Simulation summary

compound	case	theory	remark	result
W substituting for Ru at the Σ5 (310)[001] symmetric tilt grain boundary in RuAl with the CsCl structure	areal solute density 1/0.84 nm⁻²	GGA-PBEsol	not checked against measurements	minimum segregation energy over all sites, relative to a substitutional site in bulk RuAl (negative if bound) -1.29 eV
Cl substituting for Ru at the metastable form of the coincidence interface of RuAl(110) with O-terminated α-quartz SiO2(0001)	solute in place of Ru, 0.3 Å away from the interface plane, areal density one solute per 1.26 nm², 10:6 cell matching, rotation angle 0°, SiO$_{2}$ in-plane strains of 1.1% and -1%	r²SCAN	not checked against measurements; an idealized interface, with no sites tried inside the SiO2; the partner has distorted; the clean interface may be only metastable; a lower, rearranged form isn't counted; the host has moments that may be an artifact; the interface was relaxed in a higher electronic state; the solute relaxes over 1 Å off that site	energy of the segregated solute minus that of the solute on a substitutional site in bulk RuAl -4.36 eV
Cu substituting for Ru at the coincidence interface of RuAl(110) with N-terminated TiN(111)	substituting on the most compressed Ru site, one solute atom per 1.64 nm², matched at 13:21 surface cells, rotated by 11.3°, TiN strained by 1.7% and -1.2%	r²SCAN	not checked against measurements; an idealized interface, with no sites tried inside the TiN	energy of the segregated solute minus that of the solute on a substitutional site in bulk RuAl 0.04 eV
Cu substituting for Ru at the RuAl(110)/Si-terminated 3C-SiC(111) coincidence interface	one solute per 1.64 nm² of interface, lattice-matched at 13:20 surface cells with a 16.1° twist, mismatch strain of 0.8% and -1.3% taken up by SiC	GGA-PBEsol	not checked against measurements; an idealized interface, with no sites tried inside the SiC	minimum segregation energy over all sites, relative to a substitutional site in bulk RuAl (negative if bound) -0.42 eV